According to GAM, MgHgPbGeAs4 (#5) has an energy of mixing from MgHgPb2As4 and MgHgGe2As4 in the I-4 structure of 6.451 meV/atom.